Calculated properties

Task: estimate the r²SCAN result for B on Si's site next to a vacancy of O in alpha-quartz SiO2 in P3221 (charge 0, C1 symmetry, local vibrational mode: the highest of 4, mainly a stretch of O-B) (remark: its lab check passed, but had no case like this).
Answer: ¹¹B→¹⁰B isotope shift of the harmonic frequency for the defect's B atom 36.4 1/cm and harmonic isotopic shift on replacing ¹⁶O with ¹⁸O at a site 1.36 Å from the defect's B -18.5 1/cm